First-principles data

gas-phase dissociative electron attachment e⁻ + ZnMe(OAc) → ZnMe⁻ + OAc
functional: CCSD(T)//ωB97X-D3(BJ)
remark: not checked against measurements
thermochemical onset at 0 K: 3.94 eV

the gas-phase ion-pair formation e⁻ + Nb(NtBu)Cl → Nb(NtBu)⁺ + Cl⁻ + e⁻
functional: CCSD(T)//ωB97X-D3(BJ)
remark: not checked against measurements; some of this molecule's thresholds have a large triples correction
thermochemical onset at 0 K: 7.69 eV

the gas-phase dissociative ionization e⁻ + P(OEt)3 → P(OEt)2 + OEt⁺ (rearranged) + 2 e⁻
functional: CCSD(T)//ωB97X-D3(BJ)
remark: not checked against measurements
thermochemical onset at 0 K: 10.34 eV

gas-phase dissociative ionization e⁻ + MgCp(SiH3) → MgCp⁺ + SiH3 + 2 e⁻
functional: B2GP-PLYP-D3(BJ)//ωB97X-D3(BJ)
remark: not checked against measurements
thermochemical onset at 0 K: 9.16 eV

gas-phase dissociative ionization e⁻ + RhCp(CO)(thf) → RhCp(thf)⁺ + CO + 2 e⁻, thf: tetrahydrofuran
functional: r²SCAN-D4//ωB97X-D3(BJ)
remark: not checked against measurements
thermochemical onset at 0 K: 7.99 eV

gas-phase ion-pair formation e⁻ + Si(CH2SiMe3)F3 → Si(CH2SiMe3)F2⁺ (rearranged) + F⁻ + e⁻
functional: CCSD(T)//ωB97X-D3(BJ)
remark: not checked against measurements
thermochemical onset at 0 K: 9.34 eV

gas-phase dissociative ionization e⁻ + In(SiMe3)Cl2 → InCl2⁺ + SiMe3 + 2 e⁻
functional: CCSD(T)//ωB97X-D3(BJ)
remark: not checked against measurements
thermochemical onset at 0 K: 10.99 eV

gas-phase dissociative ionization e⁻ + Hf(OMe)4(OMe2) → Hf(OMe)3(OMe2) + OCH3⁺ (rearranged) + 2 e⁻
functional: B2GP-PLYP-D3(BJ)//ωB97X-D3(BJ)
remark: not checked against measurements
thermochemical onset at 0 K: 12.39 eV

the gas-phase dissociative electron attachment e⁻ + ScEt2(OH) → ScEt2⁻ + OH
functional: PBE0-D3(BJ)//ωB97X-D3(BJ)
remark: not checked against measurements
thermochemical onset at 0 K: 4.83 eV

dissociative ionization of gaseous CrF5 into CrF4 + F⁺ + 2 e⁻ by electron impact
functional: CCSD(T)//ωB97X-D3(BJ)
remark: not checked against measurements; some of this molecule's thresholds have a large triples correction
thermochemical onset at 0 K: 18.68 eV

gas-phase dissociative electron attachment e⁻ + CoCp(CO)(OH2) → Co(CO)(OH2)⁻ + Cp
functional: r²SCAN-D4//ωB97X-D3(BJ)
remark: not checked against measurements; a ground state's spin is unsure
thermochemical onset at 0 K: 2.44 eV

gas-phase dissociative ionization e⁻ + Mg(iPr)2 → Mg(iPr)⁺ + iPr + 2 e⁻
functional: r²SCAN-D4//ωB97X-D3(BJ)
remark: not checked against measurements
thermochemical onset at 0 K: 8.11 eV